Formula & Symmetry & Functional & Result \\
\hline
Al2 Cu2 S3 Te1 & C2, No. 5 & r2SCAN & vertical energy gap from the conduction band edge to the next band up 0.98 eV; closest approach in energy of the top valence band to the next lower band around the VBM 0.08 eV; lowest hole effective mass in any crystal direction 0.46 m_e; hole effective mass in the heaviest direction 3.00 m_e; splitting between the spin-up and spin-down valence band maxima 0.00 eV; separation ΔE between the top valence band and the next lower band at the hole band edge 0.12 eV \\
tetragonal spinel zinc orthogermanate & - & r2SCAN+rVV10 & vertical energy gap from the conduction band edge to the next band up 2.98 eV; closest approach in energy of the top valence band to the next lower band around the VBM 0.00 eV; lowest hole effective mass in any crystal direction 1.46 m_e; splitting between the spin-up and spin-down valence band maxima 0.00 eV; separation ΔE between the top valence band and the next lower band at the hole band edge 0.01 eV \\